{"formula": "PtSeO3", "sg": "P21/m", "case": "electrons", "xc": "HSE06 with spin–orbit coupling", "Seebeck coefficient at 900 K (doping 1e+18 per cm³) [μV/K]": -770, "Seebeck coefficient at 900 K (doping 1e+19 per cm³) [μV/K]": -571, "Seebeck coefficient at 900 K (doping 1e+20 per cm³) [μV/K]": -374, "Seebeck coefficient at 900 K (doping 1e+21 per cm³) [μV/K]": -189}
{"formula": "BeGeSb₂", "sg": "I4̄2d", "case": "negative charge carriers (e⁻)", "xc": "r²SCAN with spin–orbit coupling", "remark": "The undoped crystal's own electrons and holes change the coefficient by 10 μV/K or more up to 10¹⁹ per cm³ at 300 K, up to 10¹⁹ at 600 K and up to 10²⁰ at 900 K, and the second set's often at heavier doping and lower temperature too. Those values, of which some even have their sign reversed, hang on the gap, and on giving electrons and holes the same relaxation time. r2SCAN usually makes a gap too narrow. HSE06 gives these bands a gap of 0.36 eV", "Seebeck coefficient at 900 K (doping 1e+18 per cm³) [μV/K]": 21, "Seebeck coefficient at 900 K (doping 1e+19 per cm³) [μV/K]": -6, "Seebeck coefficient at 900 K (doping 1e+20 per cm³) [μV/K]": -143, "Seebeck coefficient at 900 K (doping 1e+21 per cm³) [μV/K]": -103}
{"formula": "Sn(BF₄)₂", "sg": "C2/m", "case": "negative charge carriers (e⁻)", "xc": "HSE06 with spin–orbit coupling", "Seebeck coefficient at 900 K (doping 1e+18 per cm³) [μV/K]": -682, "Seebeck coefficient at 900 K (doping 1e+19 per cm³) [μV/K]": -484, "Seebeck coefficient at 900 K (doping 1e+20 per cm³) [μV/K]": -289, "Seebeck coefficient at 900 K (doping 1e+21 per cm³) [μV/K]": -117}
{"formula": "C14H16N2O8Zn", "sg": "P-1", "case": "holes", "xc": "r²SCAN with spin–orbit coupling", "Seebeck coefficient at 900 K (doping 1e+18 per cm³) [μV/K]": 744, "Seebeck coefficient at 900 K (doping 1e+19 per cm³) [μV/K]": 545, "Seebeck coefficient at 900 K (doping 1e+20 per cm³) [μV/K]": 346, "Seebeck coefficient at 900 K (doping 1e+21 per cm³) [μV/K]": 143}
{"formula": "YBiO₄", "sg": "I4₁/a", "case": "negative charge carriers (e⁻)", "xc": "HSE06 with spin–orbit coupling", "Seebeck coefficient at 900 K (doping 1e+18 per cm³) [μV/K]": -527, "Seebeck coefficient at 900 K (doping 1e+19 per cm³) [μV/K]": -331, "Seebeck coefficient at 900 K (doping 1e+20 per cm³) [μV/K]": -152}
{"formula": "Ge4TeSe3", "sg": "Pmn21", "case": "holes", "xc": "r²SCAN with spin–orbit coupling", "remark": "The undoped crystal's own electrons and holes change the coefficient by 10 μV/K or more up to 10¹⁸ per cm³ at 600 K and up to 10¹⁹ at 900 K, and the second set's often at heavier doping and lower temperature too. Those values hang on the gap, and on giving electrons and holes the same relaxation time. r2SCAN usually makes a gap too narrow. HSE06 gives these bands a gap of 0.81 eV", "Seebeck coefficient at 900 K (doping 1e+18 per cm³) [μV/K]": 202, "Seebeck coefficient at 900 K (doping 1e+19 per cm³) [μV/K]": 428, "Seebeck coefficient at 900 K (doping 1e+20 per cm³) [μV/K]": 289, "Seebeck coefficient at 900 K (doping 1e+21 per cm³) [μV/K]": 123}
{"formula": "palmierite-type Sr₃V₂O₈", "case": "holes", "xc": "r²SCAN with spin–orbit coupling", "Seebeck coefficient at 900 K (doping 1e+18 per cm³) [μV/K]": 855, "Seebeck coefficient at 900 K (doping 1e+19 per cm³) [μV/K]": 657, "Seebeck coefficient at 900 K (doping 1e+20 per cm³) [μV/K]": 458, "Seebeck coefficient at 900 K (doping 1e+21 per cm³) [μV/K]": 259}
{"formula": "LaSiO₃F", "sg": "P6̄2c", "case": "holes", "xc": "r²SCAN with spin–orbit coupling", "Seebeck coefficient at 900 K (doping 1e+18 per cm³) [μV/K]": 795, "Seebeck coefficient at 900 K (doping 1e+19 per cm³) [μV/K]": 597, "Seebeck coefficient at 900 K (doping 1e+20 per cm³) [μV/K]": 398, "Seebeck coefficient at 900 K (doping 1e+21 per cm³) [μV/K]": 199}